Simulation summary

chalcopyrite CuGaTe2 [I-42d] by r²SCAN => maximum directional lattice thermal conductivity at 300 K from the Boltzmann transport equation with r2SCAN 11.84 W m⁻¹ K⁻¹
CaTaO2N [Pmc21] by r²SCAN => maximum directional lattice thermal conductivity at 300 K from the Boltzmann transport equation with r2SCAN 4.22 W m⁻¹ K⁻¹
orthorhombic Mg5Se4S [No. 71] by r²SCAN => maximum directional lattice thermal conductivity at 300 K from the Boltzmann transport equation with r2SCAN 6.34 W m⁻¹ K⁻¹
rhombohedral Al4C3 [No. 166] by r²SCAN => maximum directional lattice thermal conductivity at 300 K from the Boltzmann transport equation with r2SCAN 28.51 W m⁻¹ K⁻¹
trigonal TlPd2Se3 [No. 164] by r²SCAN => maximum directional lattice thermal conductivity at 300 K from the Boltzmann transport equation with r2SCAN 1.98 W m⁻¹ K⁻¹
MgCdSn2P4 [I-4], temperature: 300 by r2SCAN+rVV10 => maximum directional lattice thermal conductivity at 300 K from the Boltzmann transport equation with r2SCAN 14.53 W m⁻¹ K⁻¹, r2SCAN-BTE orientationally averaged lattice thermal conductivity at 300 K in the isotopically pure limit 15.27 W m⁻¹ K⁻¹, four-phonon contribution to the total scattering rate of heat-carrying phonons at 300 K (BTE, r2SCAN) 15.0 %, MFP below which phonons contribute 50% of κ_lat at 300 K (r²SCAN, BTE) 311.6 nm, r2SCAN phonon thermal conductivity in the a direction at 300 K from Boltzmann transport theory 14.50 W m⁻¹ K⁻¹, lattice thermal conductivity along the b axis at 300 K (BTE, r2SCAN) 14.50 W m⁻¹ K⁻¹
orthorhombic CuCdAlTe3 [No. 20], temperature: 300 by r²SCAN => maximum directional lattice thermal conductivity at 300 K from the Boltzmann transport equation with r2SCAN 4.94 W m⁻¹ K⁻¹, r2SCAN-BTE orientationally averaged lattice thermal conductivity at 300 K in the isotopically pure limit 4.42 W m⁻¹ K⁻¹, four-phonon contribution to the total scattering rate of heat-carrying phonons at 300 K (BTE, r2SCAN) 16.0 %, MFP below which phonons contribute 50% of κ_lat at 300 K (r²SCAN, BTE) 119.6 nm, r2SCAN phonon thermal conductivity in the a direction at 300 K from Boltzmann transport theory 4.82 W m⁻¹ K⁻¹, lattice thermal conductivity along the b axis at 300 K (BTE, r2SCAN) 3.34 W m⁻¹ K⁻¹
Ga4SnSb2Se [I-4], temperature: 300 by r2SCAN+rVV10 => maximum directional lattice thermal conductivity at 300 K from the Boltzmann transport equation with r2SCAN 9.07 W m⁻¹ K⁻¹, r2SCAN-BTE orientationally averaged lattice thermal conductivity at 300 K in the isotopically pure limit 8.82 W m⁻¹ K⁻¹, four-phonon contribution to the total scattering rate of heat-carrying phonons at 300 K (BTE, r2SCAN) 11.0 %, MFP below which phonons contribute 50% of κ_lat at 300 K (r²SCAN, BTE) 102.3 nm, r2SCAN phonon thermal conductivity in the a direction at 300 K from Boltzmann transport theory 9.07 W m⁻¹ K⁻¹, lattice thermal conductivity along the b axis at 300 K (BTE, r2SCAN) 9.07 W m⁻¹ K⁻¹